elementary step CH<sub>3</sub>CH<sub>2</sub>C* → CH<sub>3</sub>CHC* + H* at the Co/Si-terminated (100) surface of CoSi
functional: optB88-vdW//rev-vdW-DF2
remark: not checked against measurements
ΔE of reaction with adsorbates at infinite separation: 0.38 eV

Si<sub>0.5</sub>Ge<sub>0.5</sub>(100)-(2×1):H (1 H per dimer atom), reaction Ge-H* + SiHCl3 → Ge-Cl* + SiH2Cl2, 1.22 nm² supercell
functional: ωB97M-V//r2SCAN+rVV10 with a CCSD(T) cluster correction
remark: not checked against measurements; one random arrangement of the alloy
reaction energy before product desorption, relative to the separated reactants: -0.10 eV
reaction energy including product desorption, relative to the separated reactants: 0.19 eV
product desorption energy: 0.29 eV

glassy SiO_x at x = 1.75 (Si<sub>40</sub>O<sub>70</sub> structural model), reaction Si-Si + HF → Si-F + H-Si of one molecule with one Si-Si bond, single reaction site chosen for low E<sub>TS</sub>, 2.29 Å bond, first shell of attacked Si: 3 O and 1 Si, of leaving Si: 3 O and 1 Si, θ at the leaving atom = 100°, 109° and 120° relative to the bond
functional: PBE0-D3(BJ) on r2SCAN+rVV10 geometries
remark: the same calculation in r2SCAN+rVV10 missed its lab check on reaction energies; the glass is a bond-switching model
net reaction energy E<sub>rxn</sub> (reference: molecule in vacuum and empty glass matrix, negative values favorable): -0.95 eV

dissociation of adsorbed CH<sub>3</sub>C into adsorbed CH<sub>2</sub>C and an adsorbed H atom on Al-terminated γ-TiAl(110)
functional: optB88-vdW//rev-vdW-DF2
remark: not checked against measurements
ΔE of reaction with adsorbates at infinite separation: 0.00 eV

cyclo[CH<sub>2</sub>CH<sub>2</sub>CH<sub>2</sub>CH<sub>2</sub>CH<sub>2</sub>CH<sub>2</sub>]* -> cyclo[CH<sub>2</sub>CH<sub>2</sub>CH<sub>2</sub>CH<sub>2</sub>CH<sub>2</sub>CH]* + H* on Al-terminated Al<sub>3</sub>Ti(110)
functional: RPBE//rev-vdW-DF2
remark: not checked against measurements
ΔE of reaction with adsorbates at infinite separation: 0.92 eV

surface reaction Ta(NH)F<sub>4</sub>* → TaF<sub>4</sub>* + NH* on the N termination of ε-phase TaN(10-11)
functional: optB88-vdW//rev-vdW-DF2
remark: this method puts whole depositions too far uphill
ΔE of reaction with adsorbates at infinite separation: -0.46 eV

the reaction AlH2(N(CH3)2)* → AlH2* + N(CH3)2* on W(110)
functional: r2SCAN+rVV10//rev-vdW-DF2
remark: this method puts whole depositions too far uphill
ΔE of reaction with adsorbates at infinite separation: 0.04 eV

BPSG dielectric containing three boron and two phosphorus atoms per 14 silicon atoms (represented by Si<sub>28</sub>B<sub>6</sub>P<sub>4</sub>O<sub>75</sub>), reaction P=O + NH3 → P(NH2)-OH of one molecule with one P=O bond, one typical 1.45 Å bond, attacked P center with r_P–O = 1.45/1.56/1.56/1.58 Å, O of P=O coordinated by 1 P
functional: r2SCAN on r2SCAN+rVV10 geometries
remark: the same calculation in r2SCAN+rVV10 missed its lab check on reaction energies; the glass is a bond-switching model
net reaction energy E<sub>rxn</sub> (reference: molecule in vacuum and empty glass matrix, negative values favorable): 0.95 eV

elementary step Ti(NH)I<sub>4</sub>* → Ti(NH)I<sub>3</sub>* + I* at the N/Ti-terminated (100) surface of TiN
functional: optB88-vdW//rev-vdW-DF2
remark: this method puts whole depositions too far uphill
ΔE of reaction with adsorbates at infinite separation: -1.12 eV

reaction MoCp2Cl2* + O* → Mo(cyclo[CCHCHCHCH])CpCl2* + OH* on Mo(110)
functional: RPBE//rev-vdW-DF2
remark: this method puts whole depositions too far uphill
ΔE of reaction with adsorbates at infinite separation: -2.01 eV

the reaction Ru(dmbd)(CO)* → Ru(CO)* + dmbd* on Ru(0001), dmbd: 2,3-dimethylbutadiene
functional: optB88-vdW//rev-vdW-DF2
remark: this method puts whole depositions too far uphill
ΔE of reaction with adsorbates at infinite separation: 0.17 eV

clean (111) surface of copper, reaction aniline → NHPh* + H* (by N-H scission), 0.88 nm² supercell
functional: r2SCAN+rVV10
remark: not checked against measurements
ΔE, separated reactants → adsorbed products, annealed surface: -0.79 eV

hydroxylated α-Al2O3(0001), with 15.3 bridging OH per nm², reaction O-H* + O-SiH2(NHtBu)* → (O)2SiH2* + tBuNH2 (later ligand exchange; following O-H* + SiH2(NHtBu)2 → O-SiH2(NHtBu)* + tBuNH2; the grafted Si is bonded to one O of the surface), 1.37 nm² cell
functional: RPBE//r2SCAN+rVV10
remark: not checked against measurements; the by-product is still bonded
reaction energy to the adsorbed products, before desorption: 0.63 eV

Cu<sub>2</sub>O(100) slab with 5.6 bridge-bonded OH per nm² (native Cu oxide model), reaction O-H* + MoCl5 → O-MoCl4* + HCl at a full inhibitor layer of acetylacetone (enol) (bound by Hacac + OH* → C5H7O2* + H2O; 2.8 per nm²), less one molecule per cell,, 1.43 nm² supercell
functional: HSE06-D3(BJ)//r2SCAN+rVV10
remark: not checked against measurements; its electronic state is in doubt
reaction energy including product desorption, relative to the separated reactants: -1.73 eV

RhCl(PF₃)₂(a) + SiCl₃(a) → Rh(PF₃)₂(a) + SiCl₄(a) step at the silicon-terminated (011) plane of the MnP-type phase of RhSi (indexed with b < a < c)
functional: optB88-vdW//rev-vdW-DF2
remark: this method puts whole depositions too far uphill
ΔE of reaction with adsorbates at infinite separation: 0.76 eV

amorphous SiO2 with 4.1 Si-CH3 per nm², reaction C-H* + RuO4 → C-(RuO4·H)*, 1.45 nm² cell
functional: optB88-vdW//r2SCAN+rVV10
remark: not checked against measurements; may include the release of crowding strain; one patch of a glass that a learned potential made; the slab may have a lower form
ΔE, separated reactants → adsorbed products, annealed surface: -0.96 eV